First-principles data

A neutral Al vacancy (6-fold site) in Sc3CoAl5 (space group Amm2) (36-atom cell, from the pure elements) was studied in r2SCAN, where its ΔEf equals 2.23 eV.

Within optB88-vdW, a neutral vacancy on the Ca sublattice (site 1 of 2) in ordered CaAuP0.5Sb0.5 (space group P3m1) (24-atom cell, from the pure elements) (remark: doubtful: it includes the strain energy of another functional's geometry) is found to have a ΔEf of 2.51 eV.

Within r2SCAN, TiNbRuAl5 (space group P4/mmm) is found to have a cell volume per atom of 15.3 Å³/atom.

Within vdW-DF3-opt2, the Y5PtAu4(110) surface (space group P4/mmm) (5.0 Å film) is found to have a work function Φ of 3.53 eV.

Within r2SCAN, the Fr2Se(110) surface (space group Fm-3m) (11.9 Å film) is found to have a calculated minimum direct band gap of 1.635 eV.

Within HSE12s, As incorporated on the Si sublattice in ZrCoSi (space group P4/nmm) (1 in 8) is found to have a density of states within about 0.4 eV of the Fermi energy of 0.427 states/eV per atom.

Within r2SCAN, Cd substituting for Pd in pyrite-type PdN2 (space group Pa-3) (25% Cd) is found to have a cell length a of 5.118 Å and a mean dopant-site bond length (CN = 6) of 2.305 Å.

Within BEEF-vdW, a neutral vacancy on the Zn sublattice (next to 4 Au, 4 Ca and 3 Zn) in Ca3Au4Zn7 (space group P-1) (28-atom cell) is found to have a density of states within about 0.4 eV of the Fermi energy of 0.417 states/eV per atom.

Within PBEsol, Cd substituting for In in SrIr2In2 (space group I4/mmm) (1 in 10) is found to have an energy of substitution of 0.54 eV.

Within r²SCAN+rVV10, Au5Cu3 (space group Cmmm) is found to have a density of states within about 0.4 eV of the Fermi energy of 0.275 states/eV per atom.

Within LDA, the Ca2Rh6B(111) surface (space group Fm-3m) (18.7 Å film) (remark: doubtful: it includes the strain energy of another functional's geometry) is found to have a surface energy γ of 1.84 J/m^2.

Within r²SCAN+D3(BJ)+SOC, the Mg6Ga2N(111) surface (space group Fm-3m) (14.9 Å film) (remark: doubtful: it includes the strain energy of another functional's geometry) is found to have a surface energy γ of 0.97 J/m^2.

W incorporated on the Ta sublattice in Zr3Ta2C5 (space group C2/m) (1 in 6) was studied in r2SCAN, where its cell length a equals 10.79 Å, its unit cell dimension b equals 3.244 Å, its unit-cell parameter c equals 7.954 Å, its mean dopant-site bond length (CN = 6) equals 2.242 Å and its lattice volume change on a per-atom basis equals -0.604 %.

The (010) surface plane of dinickel silicide (Ni2Si) (space group Pmmn) (5.6 Å film) was studied in PBEsol, where its work function Φ equals 5.05 eV. When Ni2Si (Pnma) is measured, the work function is 4.94 eV.

Within vdW-DF3-opt1, the ordered Sr0.5Ca0.5O2(010) surface (space group C2/m) (9.5 Å film) is found to have an ionization potential of 3.81 eV.

Within HSE06, the Ta8Rh(110) surface (space group I4/mmm) (13.6 Å film) is found to have a density of states within about 0.2 eV of the Fermi energy of 0.698 states/eV per atom.